Computed values

| compound | system | theory | remark | net Rh growth per cycle (100 °C) [atoms/nm²] | net Rh growth per cycle (200 °C) [atoms/nm²] |
|---|---|---|---|---|---|
| Rh-on-Rh(111) thermal ALD with the Rh(C$_2$H$_4$)$_2$(acac) half-cycle followed by the HCHO half-cycle | doses: 10 Pa for 2 s then 100 Pa for 10 s, with 5 s purges, acac: acetylacetonate | a mean-field microkinetic model on r²SCAN+rVV10//rev-vdW-DF2 (worse than guessing on published processes) | this model missed its lab check; the model has no sink for the precursor's carbon, so any that stays limits growth; the slab's lower magnetic state isn't used; no growth of Rh, with solid C favoured; that may be false, as this functional puts deposition too far uphill | 0.00 | 0.013 |